DFT results

When SiF2 on the Si-terminated (111) surface of C54-phase TiSi2 is calculated with detailed balance with unit sticking on RPBE//rev-vdW-DF2 (remark: the same calculation in rev-vdW-DF2 missed its lab check on binding energies), the log10(kd/s⁻¹) for desorption at 200 °C is 4.5, the log10(kd/s⁻¹) for desorption at 300 °C is 6.5 and the log10(kd/s⁻¹) for desorption at 400 °C is 7.9.

When Rh(CH2CHCCH2)(ads) → Rh(ads) + CH2CHCCH2(ads) on Rh(211) is calculated with r2SCAN+rVV10//rev-vdW-DF2 (remark: the same calculation in rev-vdW-DF2 missed its lab check; the slab's lower magnetic state isn't used), the activation barrier relative to the adsorbed reactant is 0.37 eV.

When the gas-phase reaction HiPr-amd → CH3CH(CH3)NC(CH3)NC(CH3)CH3 + H2 (HiPr-amd: N,N'-diisopropylacetamidine) is calculated with r2SCAN+rVV10//PBE0-D3(BJ) (remark: not checked against measurements), the reaction enthalpy at 298 K is 99.6 kJ/mol.

When a substitutional vanadium impurity at the Zr site in ferroelectric orthorhombic zirconium dioxide (atoms exchanged with reservoirs of the pure elements) is calculated with r2SCAN with HSE06 band edges (remark: not checked against measurements), the defect formation enthalpy with the Fermi energy at midgap is 4.16 eV and the ground-state defect charge for EF − EV = Eg/2 is 0.00 e.

When the gas-phase dissociation BMe(AsH3) → BMe + AsH3 is calculated with r2SCAN-D4//ωB97X-D3(BJ) (remark: not checked against measurements; a ground state's spin is unsure), the BDE at 0 K is 0.18 eV.

When the reaction Ni(CH2CHCH2)(Cp)* → Ni(CH2CHCH)(Cp)* + H* on Ni-terminated δ-Ni2Si(100) (axes b < a < c) is calculated with rev-vdW-DF2 (remark: this method puts whole depositions too far uphill), the energy of reaction with all species adsorbed separately is 0.17 eV.

We ran r2SCAN + transition-state theory on H at an interstitial site in amorphous Ga-Zn oxide (Ga:Zn = 1:2 at. ratio) (independent structural model 7 with 156 atoms) (remark: a learned potential made the glass; the activation energy is too high, to judge by measurements) and found that its log10 D_eff [cm²/s] (T = 100 °C, EF = CBM, trapping at q = -1) is -19.7, its log10 D_eff [cm²/s] (T = 200 °C, EF = CBM, trapping at q = -1) is -15.7, its log10 D_eff [cm²/s] (T = 300 °C, EF = CBM, trapping at q = -1) is -13.2 and its log10 D_eff [cm²/s] (T = 400 °C, EF = CBM, trapping at q = -1) is -11.4.

When the reaction O(surface) + Cl2(g) → 2 Cl(surface) + 1/2 O2(g) on initially clean anatase TiO2(101) after substitution of 3.4 O atoms per nm², each by 2 Cl (1.16 nm² surface cell) is calculated with RPBE//r2SCAN+rVV10 (remark: not checked against measurements), the mean ΔE_rxn from zero up to this coverage is 0.37 eV.

When a vacuum-separated HfO2 (100) slab containing 6 cation planes and constructed from the non-centrosymmetric orthorhombic structure (space group Pca2_1) (polar c axis, 1 O replaced with F (2 F per O) on each face of a 25 Å² surface cell) is calculated with one-shot HSE06 on r2SCAN+rVV10 orbitals and geometries (remark: not checked against measurements), the surface energy σ (mean of both faces, relative to the crystal and free HF and H2O at 0 K) is -0.01 J/m², the total energy referenced to the monoclinic (P21/c) bulk crystal and isolated HF and H2O at T = 0 K is 69.9 meV per cation, the energy of the parent bulk crystal relative to the bulk monoclinic (P21/c) phase is 71.9 meV per cation, the substitution energy per O replaced with 2 F, relative to the clean slab, with HF as reactant and H2O as by-product (negative if exothermic) is -2.426 eV and the ionisation potential shift relative to the clean slab (measured from the bulk valence band maximum, averaged over the two faces) is 0.25 eV.

We ran PBEsol + Boltzmann transport with a constant mean free path on SrSn [Cmcm] (after r2SCAN structural relaxation, unit cell with c < a < b) (remark: the same calculation in r2SCAN missed its lab check; the mean Hall coefficient's sign depends on the scattering that is assumed; so anisotropic that a polycrystal's value can lie far from the mean) and found that its ordinary low-field Hall coefficient RH for B ∥ a at 295 K (negative for electrons) is -17.8 ×10⁻¹⁰ m³/C, its ordinary Hall coefficient R0 at 295 K in a weak field parallel to b (negative for electron-like carriers) is 6.37 ×10⁻¹⁰ m³/C, its ordinary part of the weak-field Hall coefficient at 295 K for H//c (RH < 0 if electron-like) is -3.82 ×10⁻¹⁰ m³/C and its ordinary RH at 295 K (low-field limit, directional average, negative if electron-like) is -5.09 ×10⁻¹⁰ m³/C.

When the jump of one host Al atom into a neighboring Al vacancy in Al3Sc [Pm-3m] (2.89 Å jump with fractional vector 0.5, 0.5, 0) is calculated with RPBE + a wind-force scattering model (remark: the same calculation in r2SCAN missed its lab check; its sign is often wrong in transition metals), the electron-wind parameter K = ρZ_wind for I ∥ jump vector, counted negative when the wind drives the atom along the electron flow is -93 μΩ cm.

We ran r²SCAN on Ta at the coincidence interface of Ru(0001) with Al-terminated α-Al2O3(0001) (one impurity atom per 0.76 nm², near-coincidence match of 3:1 surface cells, in-plane rotation 30°, misfit accommodated by straining Al2O3 -1.6% and -1.6%) (remark: not checked against measurements; an idealized interface, with no sites tried inside the Al2O3; the cell's two interfaces act on each other across the thin layer; a lower structure may exist; a lower, rearranged form isn't counted) and found that its E_seg at the most favorable segregation site, relative to a substitutional site in bulk Ru (negative if bound) is -0.45 eV.

When gaseous NbF2⁻ (triplet, anion of: niobium difluoride) is calculated with r2SCAN-D4//ωB97X-D3(BJ) (remark: the singlet is spin-contaminated, so the true gap is probably about twice this), the ΔE_elec(singlet − triplet) is 0.01 eV.

We ran r2SCAN+rVV10 on the reaction [CHO2]* + MoCl5 → Cl* + [CHO2]MoCl4* at a full inhibitor layer of HCOOH (bound by HCOOH → CHO2* + ½ H2; 5.6 per nm²) on clean (100) surface of TiN (1.78 nm² supercell) (remark: not checked against measurements; its electronic state is in doubt) and found that its energy of the adsorbed products relative to the separated reactants is -1.61 eV.

We ran binary-encounter-Bethe (BEB) theory on Hartree-Fock orbitals with an ωB97M-V threshold on gaseous SiF(NMe2) (name: (dimethylamido)fluorosilicon) (remark: not checked against measurements) and found that its total electron-impact ionization cross section at 10 eV is 0.116 Å², its total electron-impact ionization cross section at 12 eV is 0.684 Å², its total electron-impact ionization cross section at 15 eV is 1.57 Å², its total electron-impact ionization cross section at 20 eV is 3.68 Å², its total electron-impact ionization cross section at 30 eV is 7.19 Å² and its total electron-impact ionization cross section at 50 eV is 10.3 Å².

We ran ωB97X-D3(BJ) on gaseous InF2Br⁻ (doublet, anion of: bromodifluoroindium) and found that its Hirshfeld charge q(In) is 0.30 e, its partial charge per F atom (Hirshfeld) is -0.45 e, its Hirshfeld charge q(Br) is -0.41 e, its Hirshfeld Nα − Nβ for the In atom is 0.72, its Hirshfeld ρs per F atom is 0.07 and its Hirshfeld Nα − Nβ for the Br atom is 0.13.

When the gas-phase dissociative ionization e⁻ + ZnEt(iBu) → Zn(iBu)⁺ + C2H5 + 2 e⁻ is calculated with r2SCAN-D4//ωB97X-D3(BJ) (remark: not checked against measurements), the Eth (thermochemical, 0 K) is 9.41 eV.

We ran RPBE on rescaled r2SCAN geometries on a freestanding NW (wire axis ∥ [111], D = 0.49 nm) of Nb (niobium) [Im-3m] (periodic cell containing 3 atoms) (remark: functionals differ widely on its moments) and found that its highest atom-resolved magnetic moment is 0.00 μB.

When an O atom (in C10H14CuO4; bonded to C, and to 2 Mo of the surface; O-C 1.45 Å, O-surface Mo 2.10 to 2.18 Å) of the adsorbed product of the step Cu(acac)2 → Cu(acac)* + acac* on bare Mo(110) (coverage 0.89 per nm²) is calculated with PBEsol ΔSCF on r2SCAN+rVV10 geometries (remark: not checked against measurements; the product may have lower forms), the O 1s binding energy shift relative to O bonded to 2 H in gas-phase H2O, with the work function of the adsorbate-free surface added is -3.85 eV.

We ran r2SCAN+rVV10 on the etch step (*N)2(*NH)SiF + HF(g) → (*N)(*NH)SiF2 + *NH (HF breaking the Si-N back bond (to *N)) on β-Si3N4(0001) (OH: 6.0 nm⁻², NH: 6.0 nm⁻²) (1.50 nm² surface cell) (remark: the surface is metastable, as it has a lower form) and found that its d(Si–F) of the new bond in the product is 1.60 angstrom and its d(N–H) of the new bond in the product is 1.01 angstrom.

When Rh on Ta's site in amorphous Ta4N (mean over sites) is calculated with RPBE on r2SCAN geometries (remark: not checked against measurements; a learned potential made the glass; sites were chosen for an easy hop of the host's atom), the binding energy to a neighboring Ta vacancy (positive = attractive) is -0.05 eV, the barrier to jump into a neighbouring Ta vacancy is 1.28 eV and the activation energy of the vacancy hop relative to that of Ta itself (difference in barriers minus vacancy binding) is 0.43 eV.

When Cr on Ga's site in zinc-blende GaAs [F-43m] (net spin 2 μB at charge +1 and 3 μB at charge 0) is calculated with HSE (remark: may be a broken-symmetry spin state; such values missed their lab check), the relaxation energy in charge state +1, from the equilibrium geometry of charge state 0 is 0.13 eV, the Huang-Rhys parameter for charge state +1, from the relaxed geometry of charge state 0 is 10, the accepting-mode phonon energy ħΩ for charge state +1, along the +1/0 configuration coordinate is 12 meV, the relaxation energy in charge state 0, from the equilibrium geometry of charge state +1 is 0.15 eV, the Huang-Rhys parameter for charge state 0, from the relaxed geometry of charge state +1 is 11 and the accepting-mode phonon energy ħΩ for charge state 0, along the +1/0 configuration coordinate is 13 meV.

When an isolated pair of neutral O and Cl atoms (lowest electronic state found, relative to the separate atoms) is calculated with scalar-relativistic LDA (remark: not checked against measurements), the V(r = 0.1 Å) is 10127.4 eV, the V(r = 0.125 Å) is 7111.1 eV, the V(r = 0.15 Å) is 5254.7 eV, the V(r = 0.2 Å) is 3131.4 eV, the V(r = 0.25 Å) is 1982.1 eV and the V(r = 0.3 Å) is 1309.5 eV.

We ran r2SCAN+rVV10 on the etch step (*Si)2GeH2 + H(g) → (*Si)GeH3 + *Si• (H• breaking the Ge-Si back bond, from the Ge side; once the site has reacted with 1 H2) on Si0.5Ge0.5(100)-2×1 capped with one H per dimer atom (one Ge at the site coordinated before the step to H at 1.53 and 1.54 Å and Si at 2.39 and 2.40 Å, 1.22 nm² simulation cell) (remark: one random arrangement of the alloy) and found that its bond length of the newly formed Ge–H bond in the product state is 1.54 angstrom.

When the gas-phase dissociative electron attachment e⁻ + ZnCl2(NCMe) → ZnCl(NCMe) + Cl⁻ (NCMe: acetonitrile) is calculated with B2GP-PLYP-D3(BJ)//ωB97X-D3(BJ) (remark: not checked against measurements), the Eth (thermochemical, 0 K) is 1.05 eV.

We ran r2SCAN on HSE06 geometries on Mg on Al's site next to interstitial H in alpha-Al2O3 [R-3c] (charge +2, spin 1, about C1 symmetry, nucleus: Mg with 6 O at 1.89 to 2.18 Å, part of the defect, 3.32 Å from the atom with the most spin) (remark: the isotropic part lacks core polarization) and found that its ²⁵Mg isotropic hyperfine coupling constant is -0.04 MHz and its magnesium-25 anisotropic HFCC b defined by A∥ = a_iso + 2b is -0.08 MHz.

We ran optB88-vdW on rev-vdW-DF2 geometries on an ordered monolayer of the phosphonic acid C4H11O3P (R-PO(OH)2 → RPO3H* + H*, R = butyl, H* on a surface anion) on uncoated Cu2O(111) substrate (3.23 × 10¹⁴ molecules/cm², 1 per cell) (remark: this kind of calculation missed its lab check; such changes were mostly too negative; a non-stoichiometric surface may be more stable; includes a rearrangement of the surface) and found that its ΔΦ (vacuum level shift, no band bending) is -0.89 eV.

When MeOH adsorbed on amorphous InGaZnO4 with 6.9 OH per nm² (molecularly adsorbed at 0.86 per nm²) is calculated with rev-vdW-DF2//r2SCAN+rVV10 (remark: not checked against measurements; one small patch, and a learned potential made the glass; the surface is metastable, as it has a lower form; at best metastable, as a reacted form is lower in r2SCAN+rVV10), the Ead (negative values indicate attraction to the surface) is -0.86 eV.

When the first transition state in the aqueous cleavage of the Ge-O bond of Ge(OH)3-OSiH3 (a cluster model of SiGe's oxide) by water (helped by NH3) (3 further explicit waters, etchant at 1 mol/L, associative path; at this point: Ge-O forms and H transfer) is calculated with B3LYP-D4/C-PCM, the interatomic distance r(Ge-O) for the bond to the departing group is 1.834 angstrom, the imaginary frequency (absolute value) is 208 cm⁻¹, the Ge-O distance (forming bond) is 2.159 angstrom and the entering group–reaction centre–leaving group angle is 175 °.

We ran r²SCAN on a substitutional Ga impurity at the Hf site (GaHf) in HfZrO4 (HZO) [Pc] (net spin moment: 1 μB for charge 0, 0 μB for charge -1) (remark: the same atoms are lower as another defect) and found that its total mass-weighted distortion ΔQ (0/-1) is 2.57 amu^½ Å and its maximum ionic displacement between the 0 and -1 charge states is 0.17 angstrom.

We ran ωB97M-V without VV10//ωB97X-D3(BJ) on gaseous InCl(OEt) (name: chloro(ethoxo)indium) (remark: not checked against measurements) and found that its average static electronic dipole polarizability is 13.3 Å³.

When Si-N scission by H3PO4 (aqueous, H-rich nitride or polysilazane cluster model SiH(NH2)2-NHSiH3) (3 additional explicit water molecules, 1 M etchant, associative mechanism) is calculated with r2SCAN-D4/SMD//B3LYP-D4 (remark: this method missed its lab check; the change with temperature is unreliable; probably overstates the barrier, as another protonated group would leave first; ωB97M-V's Si-N barriers are far below those from measured etch rates), the decadic logarithm of the Eyring–Polanyi rate per bond in s⁻¹ at 80 °C with etchant at 1 mol dm⁻³ is 9.5 and the decadic logarithm of the Eyring–Polanyi rate per bond in s⁻¹ at 160 °C with etchant at 1 mol dm⁻³ is 9.5.